Ti3Si4C7 (R3m); optB86b-vdW; reciprocal of the direction-averaged inverse hole effective mass 0.785 m_0